Calculated properties

At the MS-PBEl level, Ba2SrSn2O7 (I4/mmm) (at 10 GPa) (remark: doubtful) shows a directionally averaged hole effective mass (harmonic mean) of 2.401 m_0.
According to r²SCAN+D3(BJ), YAlCl6 (C2) (-2% biaxial strain in the (001) plane) has a directionally averaged hole effective mass (harmonic mean) of 1.771 m_0, a strain energy per atom of 4.912 meV atom⁻¹ and an average in-plane stress (tensile positive) of -1.379 GPa.
According to DFT-r2SCAN, chalcopyrite CuGaS2 (+0.75% uniaxial strain along [100]) has a directionally averaged hole effective mass (harmonic mean) of 0.464 m_0, a strain energy per atom of 0.189 meV atom⁻¹ and a uniaxial stress (tension positive) of 0.509 GPa. In the lab, unstrained CuGaS2 (chalcopyrite, I-42d) shows a hole mass of 0.69 m_e.
According to DFT-r2SCAN, TlI-type SnS (-1% biaxial strain in the (010) plane) (remark: doubtful: the gap is so narrow that the bands may be inverted) has a directionally averaged hole effective mass (harmonic mean) of 0.125 m_0. When unstrained SnS (orthorhombic, Pnma) is measured, the hole mass is 0.95 m_e (density-of-states).
At the DFT-r2SCAN level, C13H11Br2N2Sb (Cm) (+0.8% biaxial strain in the (001) plane) (remark: doubtful) shows a directionally averaged hole effective mass (harmonic mean) of 5.703 m_0.
At the DFT-PBEsol level, Pb2HgS2Cl2 (C2/m) (+3% biaxial strain in the (001) plane) (remark: doubtful: it relaxed to a cell whose proportions differ from the given one's by over 8%) shows a directionally averaged hole effective mass (harmonic mean) of 1.512 m_0, a strain energy per atom of 9.232 meV atom⁻¹ and an average in-plane stress (tensile positive) of 1.745 GPa.
At the SG4 level, Ba2SnO4 (Fddd) (remark: doubtful) shows a directionally averaged hole effective mass (harmonic mean) of 1.838 m_0.
According to rVV10, C2H4N2S2 (P2_1/c) (remark: doubtful) has a directionally averaged hole effective mass (harmonic mean) of 1.615 m_0.
At the r²SCAN+D3(BJ) level, C28H30O2S2 (P-1) (at 4 GPa) (remark: doubtful: the cell isn't fully relaxed) shows a directionally averaged hole effective mass (harmonic mean) of 1.446 m_0.
At the DFT-PBEsol level, BaPbF6 (R-3) (remark: doubtful: two programs disagree under PBEsol) shows a directionally averaged hole effective mass (harmonic mean) of 9.101 m_0 and a ν_VRH of 0.244.
According to DFT (LDA), C8H8ClNO6 (P-1) (at 6 GPa) has a directionally averaged hole effective mass (harmonic mean) of 3.111 m_0.
According to DFT-PBEsol, Rb2LaBiS4 (P2/m) has a directionally averaged hole effective mass (harmonic mean) of 0.642 m_0.